When an Ag-on-Zr substitution (AgZr) in m-ZrO$_{2}$ (charge -2, spin 1/2, about C1 symmetry, nucleus: O with 4 Zr at 2.12 to 2.28 Å, 4.49 Å from the atom with the most spin) is calculated with HSE06, the p-orbital spin population in the atom's PAW sphere is 0.009 electrons.
When the F-C pair (FO–CO) in hafnium zirconium oxide HfZrO$_{4}$ (space group Pc, #7) (polar orthorhombic phase, Hf and Zr in alternate (001) planes, charge 0, spin 1/2, on the O site with 1 Hf and 2 Zr at a mean 2.11 Å and the O site with 2 Hf and 2 Zr at a mean 2.19 Å, about C1 symmetry, nucleus: O with 2 Hf at 2.07 to 2.12 Å and 1 Zr at 2.14 Å, 4.3 Å from the atom with the most spin) is calculated with HSE06 (remark: this charge is never the stable one), the p-orbital spin population in the atom's PAW sphere is 0.015 electrons.
We ran HSE06 on the vacancy-O pair (VN–ON) in wurtzite GaN (charge +1, spin 1/2, about Cs symmetry, nucleus: N with 4 Ga at 1.94 to 1.97 Å, 1.96 Å from the atom with the most spin, mean of 2 alike) and found that its p-orbital spin population in the atom's PAW sphere is 0.013 electrons.
When Bi on Ti's site in anatase TiO2 (space group I41/amd) (charge 0, spin 1/2, about D2d symmetry, nucleus: O with 2 Ti at 1.97 to 1.99 Å and 1 Bi at 2.18 Å, 2.18 Å from the atom with the most spin, mean of 2 alike) is calculated with HSE06 (remark: this charge is never the stable one), the p-orbital spin population in the atom's PAW sphere is 0.095 electrons.
We ran HSE06 on the H-C pair (H$_{i}$–C$_{N}$) in BN (space group F$\bar{4}$3m, #216) (charge -1, spin 1/2, about Cs symmetry, nucleus: N with 4 B at 1.55 to 1.56 Å, 3.61 Å from the atom with the most spin, mean of 2 alike) (remark: this charge is never the stable one) and found that its p-orbital spin population in the atom's PAW sphere is 0.006 electrons.
When the Na-Hf pair (Na$_{i}$–Hf$_{Si}$) in low quartz (SiO$_{2}$) (charge 0, spin 1/2, about C1 symmetry, nucleus: O with 2 Si at 1.61 Å, 3.35 Å from the atom with the most spin) is calculated with HSE06 (remark: this charge is never the stable one), the p-orbital spin population in the atom's PAW sphere is 0.005 electrons.
When a Ni-on-Ge substitution (NiGe) in rutile GeO$_{2}$ (charge -2, spin 1, about D2h symmetry, nucleus: O with 2 Ge at 1.80 Å and 1 Ni at 2.00 Å, 2.0 Å from the atom with the most spin, mean of 2 alike) is calculated with HSE06, the p-orbital spin population in the atom's PAW sphere is 0.023 electrons.
When the Sn-C pair (SnHf–CO) in m-HfO$_{2}$ (charge -1, spin 1/2, on the O site with 4 Hf at a mean 2.20 Å, about C1 symmetry, nucleus: O with 3 Hf at 2.08 to 2.26 Å and 1 Sn at 2.34 Å, 2.71 Å from the atom with the most spin) is calculated with HSE06 (remark: this charge is never the stable one), the p-orbital spin population in the atom's PAW sphere is 0.018 electrons.
We ran HSE06 on N on O's site next to a vacancy of Al in θ-Al2O3 (space group C2/m) (charge +1, spin 1/2, on the Al site with 4 O at a mean 1.77 Å and the O site with 3 Al at a mean 1.83 Å, about C1 symmetry, nucleus: O with 3 Al at 1.76 to 1.89 Å, 2.48 Å from the atom with the most spin) and found that its p-orbital spin population in the atom's PAW sphere is 0.007 electrons.
When the Zn-Nb pair (ZnSn–NbSn) in rutile SnO$_{2}$ (charge +1, spin 1, about C1 symmetry, nucleus: O with 2 Sn at 2.20 to 2.21 Å and 1 Zn at 2.22 Å, 2.88 Å from the atom with the most spin) is calculated with HSE06, the p-orbital spin population in the atom's PAW sphere is 0.736 electrons.
When a Sb-on-Y substitution (SbY) in cubic Y$_{2}$O$_{3}$ (charge -3, spin 1/2, on the Y site with 6 O at a mean 2.28 Å, about C2 symmetry, nucleus: O with 3 Y at 2.20 to 2.23 Å, 3.26 Å from the atom with the most spin, mean of 2 alike) is calculated with HSE06 (remark: this charge is never the stable one), the p-orbital spin population in the atom's PAW sphere is 0.016 electrons.
When the Mg-Al pair (MgGa–AlGa) in β-Ga$_{2}$O$_{3}$ (space group C2/m, #12) (charge 0, spin 1/2, on the Ga site with 6 O at a mean 2.00 Å and the Ga site with 6 O at a mean 2.00 Å, about C1 symmetry, nucleus: O with 1 Ga at 1.93 Å, 1 Al at 2.00 Å and 1 Mg at 2.17 Å, with the most spin) is calculated with HSE06, the p-orbital spin population in the atom's PAW sphere is 0.683 electrons.
We ran HSE06 on the P-P pair (PSi–PSi) in Si$_{2}$N$_{2}$O (space group Cmc2$_{1}$, #36) (charge +1, spin 1/2, about C1 symmetry, nucleus: N with 1 P at 1.66 Å and 2 Si at 1.75 to 1.76 Å, 4.69 Å from the atom with the most spin) (remark: this charge is never the stable one) and found that its p-orbital spin population in the atom's PAW sphere is 0.015 electrons.
When the Si-P pair (SiHf–PSi) in hafnon (HfSiO$_{4}$) (charge 0, spin 1/2, about C1 symmetry, nucleus: O with 1 Si at 1.62 Å and 1 Hf at 2.18 Å, 2.3 Å from the atom with the most spin) is calculated with HSE06, the p-orbital spin population in the atom's PAW sphere is 0.045 electrons.
We ran HSE06 on the S-Ga pair (SN–GaAl) in wurtzite AlN (charge 0, spin 1/2, about Cs symmetry, nucleus: N with 3 Al at 1.86 to 1.88 Å and 1 Ga at 1.97 Å, 1.97 Å from the atom with the most spin) and found that its p-orbital spin population in the atom's PAW sphere is 0.035 electrons.